Calculations on Ba2NiTaO6 (R-3m, no. 166) (compare: mixture) with PBEsol yield a volume in PBEsol of 13.57 Å³ per atom, a formation energy in PBEsol of -2.514 eV per atom and a largest moment on an atom in PBEsol of 1.58 μB.

Calculations on RhIr3S6 (R3, no. 146) (compare: mixture) with PBEsol yield a volume in PBEsol of 16.01 Å³ per atom and a formation energy in PBEsol of -0.495 eV per atom.